Calculations on anion dissociation (ScCl₂I⁻ → ScClI + Cl⁻, gas phase) with ωB97M-V//ωB97X-D3(BJ) (remark: not checked against measurements; unsure, as CCSD(T) disagrees) yield a dissociation energy at 0 K of 3.51 eV.

Calculations on the SiFI⁺ + H dissociation pathway of isolated SiHFI⁺ with ωB97M-V//ωB97X-D3(BJ) (remark: not checked against measurements) yield a dissociation energy at 0 K of 3.62 eV.

With ωB97M-V//ωB97X-D3(BJ), we obtain for the gas-phase dissociation Hf(CH2Ph)Cl3⁺ (rearranged) → HfCl3 + CH2Ph⁺ (remark: not checked against measurements) a dissociation energy at 0 K of 2.61 eV.

With ωB97M-V//ωB97X-D3(BJ), we obtain for the gas-phase dissociation SiMe2Et⁻ → SiMe2 + C2H5⁻ (remark: not checked against measurements) a dissociation energy at 0 K of 3.60 eV.

Calculations on the gas-phase dissociation SbOF⁻ → SbO⁻ + F with ωB97M-V//ωB97X-D3(BJ) (remark: not checked against measurements) yield a dissociation energy at 0 K of 4.81 eV.

Calculations on the gas-phase dissociation InMe2(OH2)⁺ → InMe2⁺ + H2O with ωB97M-V//ωB97X-D3(BJ) (remark: not checked against measurements) yield a dissociation energy at 0 K of 0.98 eV.

With ωB97M-V//ωB97X-D3(BJ), we obtain for the unimolecular decomposition of the isolated SiH₂(OH₂) cation to SiH₂ + H₂O⁺ (remark: not checked against measurements) a dissociation energy at 0 K of 5.67 eV.

Calculations on the gas-phase dissociation Bi(SiH3)2⁻ → Bi(SiH3)⁻ + SiH3 with ωB97M-V//ωB97X-D3(BJ) (remark: not checked against measurements) yield a dissociation energy at 0 K of 2.33 eV.

With ωB97M-V//ωB97X-D3(BJ), we obtain for the gas-phase dissociation PhNHMe⁺ → Ph + NHMe⁺ (rearranged) (parent molecule: N-methylaniline) (remark: not checked against measurements) a dissociation energy at 0 K of 2.94 eV.

Calculations on the gas-phase dissociation MoCl(NCMe)⁻ → MoCl⁻ + MeCN (NCMe: acetonitrile) with ωB97M-V//ωB97X-D3(BJ) (remark: not checked against measurements; spin-contaminated; a ground state's spin is unsure) yield a dissociation energy at 0 K of 0.89 eV.

With ωB97M-V//ωB97X-D3(BJ), we obtain for anion dissociation (NHCl⁻ → NH⁻ + Cl, gas phase) (remark: not checked against measurements) a dissociation energy at 0 K of 3.61 eV.

Calculations on the gas-phase dissociation RhH(PF3)3⁺ → Rh(PF3)3⁺ + H with ωB97M-V//ωB97X-D3(BJ) (remark: not checked against measurements) yield a dissociation energy at 0 K of 2.17 eV.